Simulation summary

| compound | symmetry | theory | result |
|---|---|---|---|
| Ba6Sr8Ir | R-3, no. 148 | DFT-r2SCAN | N(EF) including spin-orbit coupling 0.99 per eV per atom |
| Sr2LaAl2Sb4 | C2/m, no. 12 | r2SCAN+rVV10 | N(EF) including spin-orbit coupling 0.40 per eV per atom |
| Sr2Pd4SnSi3 | P-4m2 | DFT-r2SCAN | N(EF) including spin-orbit coupling 0.44 per eV per atom |
| In2Te3 | P-3m1 | r2SCAN+rVV10 | N(EF) including spin-orbit coupling 0.42 per eV per atom |
| Ag3Au6Ge | P21/m | DFT-r2SCAN | N(EF) including spin-orbit coupling 0.31 per eV per atom |
| RhIr2O6 | P321, no. 150 | DFT-r2SCAN | N(EF) including spin-orbit coupling 0.47 per eV per atom; cohesive energy per atom with spin-orbit coupling (SOC) 4.80 eV atom⁻¹ |
| Pd6AlSb2 | P-62m, no. 189 | DFT-r2SCAN | N(EF) including spin-orbit coupling 0.18 per eV per atom |
| Fe2Pt9Au | P4/mmm | DFT-r2SCAN | N(EF) including spin-orbit coupling 0.74 per eV per atom |